Simulation summary

* HfZrO4 [Pc], C on O's site next to interstitial H, polar orthorhombic phase, Hf and Zr in alternate (001) planes, charge +1, at a 3-fold site of O, C1 symmetry, local vibrational mode: the 2nd highest of 4, a bend or wag of H across its bond to C: r2SCAN meta-GGA (remark: the structure may be metastable in r2SCAN) wave number within the harmonic approximation 1249 cm⁻¹, wavenumber ν̃ in the harmonic approximation for ²H on the defect's H site 930 cm⁻¹, harmonic vibrational wavenumber after ¹²C → ¹³C isotopic substitution of the defect's C 1247 cm⁻¹, harmonic vibrational frequency with ¹⁸O substituted for ¹⁶O at an O site 1.55 Å from the defect C atom 1246 cm⁻¹
* amorphous Al2O3 with 7.2 OH per nm², 2,2,6,6-tetramethyl-3,5-heptanedione (enol) adsorbed, 2.22 nm² cell, gas at 10 Pa: transition-state theory on r²SCAN+rVV10 (remark: not checked against measurements; one patch of a glass that a learned potential made; the slab has a lower form) log10 θ<sub>mol</sub>,eq (fractional, non-reactive) at 250 °C -1.7
* HfO<sub>2</sub> on SiO<sub>2</sub>/Si(001), O atom (bonded to 2 Si at 1.64 to 1.68 Å and 1 Hf at 2.54 Å; 0.9 Å into the amorphous SiO2 from the SiO2/HfO2 interface nearest the channel's lower face) in a stack: HSE06 ΔSCF (remark: atoms' shifts narrowly missed their lab check; one small model of the interface) O 1s core-level shift (CLS) from the average BE inside the amorphous SiO<sub>2</sub> covering the channel's upper face 0.73 eV
* non-crystalline InGaZnO<sub>4</sub>, O atom (of a hydroxyl; neighbours Zn at 2.00 Å (which has 4 O), Zn at 2.15 Å (4 O), In at 2.18 Å (6 O); H at 0.979 Å; 0.98 Å from the defect) at interstitial H (charge +1; as a hydroxyl; nearest metals Zn at 2.5 Å, Zn at 2.5 Å, In at 2.6 Å, Zn at 2.7 Å and Ga at 3.1 Å): HSE06 ΔSCF on r²SCAN geometries (remark: a learned potential made the glass; includes a lasting rearrangement of the glass; without the cell's charged background, about 0.2 eV higher per unit of positive charge) O 1s binding energy relative to the average for oxygen in the defect-free film 1.69 eV